compound & space group & method & result \\
\hline
FeCuC & P-1 & DFT (r2SCAN) & density ρ 6.48 g/cm3; formation energy with respect to competing phases 83 meV per atom; cohesive energy of the solid 5.31 eV/atom; density of states at the Fermi level 0.36 per eV per atom \\
monoclinic LaGeO₂(PO₄) & P2₁/c & DFT (r2SCAN) & density ρ 5.00 g/cm3; formation energy with respect to competing phases 67 meV per atom; cohesive energy of the solid 5.88 eV/atom \\
Ta$_{2}$Ni$_{8}$Cu$_{2}$Zn$_{5}$Al$_{3}$ & R$\bar{3}$m & DFT (r2SCAN) & density ρ 9.12 g/cm3; formation energy with respect to competing phases 31 meV per atom; cohesive energy of the solid 4.29 eV/atom; density of states at the Fermi level 0.49 per eV per atom \\
tetragonal Mg₂MnH₇ & P4₂nm & DFT (r2SCAN) & density ρ 2.52 g/cm3; formation energy with respect to competing phases -5 meV per atom; cohesive energy of the solid 2.52 eV/atom \\
CoPdZrO$_{6}$ & P2$_{1}$ & r2SCAN+U & density ρ 6.41 g/cm3; formation energy with respect to competing phases 97 meV per atom; density of states at the Fermi level 0.26 per eV per atom \\
Sc$_{2}$Au$_{3}$P$_{4}$ & P2$_{1}$/c & r2SCAN+rVV10 & density ρ 7.44 g/cm3; formation energy with respect to competing phases 106 meV per atom; cohesive energy of the solid 4.49 eV/atom; density of states at the Fermi level 0.21 per eV per atom \\
Sc$_{2}$In$_{2}$N$_{3}$ & R$\bar{3}$m & DFT (r2SCAN) & density ρ 6.33 g/cm3; formation energy with respect to competing phases 172 meV per atom; cohesive energy of the solid 4.99 eV/atom; density of states at the Fermi level 0.16 per eV per atom \\
Zn4MoN4 & I-4 & DFT (r2SCAN) & density ρ 6.22 g/cm3; formation energy with respect to competing phases 85 meV per atom; cohesive energy of the solid 3.64 eV/atom \\
Ba2Y2S5 & C2/m & DFT (r2SCAN) & density ρ 3.77 g/cm3; cohesive energy of the solid 5.40 eV/atom \\
WMo2N6 & P-1 & DFT (r2SCAN) & density ρ 5.77 g/cm3; formation energy with respect to competing phases 87 meV per atom; cohesive energy of the solid 5.69 eV/atom; density of states at the Fermi level 0.09 per eV per atom \\
La$_{2}$LuB$_{3}$N$_{6}$ & P$\bar{1}$ & r2SCAN+rVV10 & density ρ 6.69 g/cm3; formation energy with respect to competing phases 51 meV per atom; cohesive energy of the solid 6.68 eV/atom \\
Cr$_{2}$Sn$_{2}$S$_{5}$ & P2/c & r2SCAN+rVV10 & density ρ 4.45 g/cm3; formation energy with respect to competing phases 42 meV per atom; cohesive energy of the solid 4.09 eV/atom \\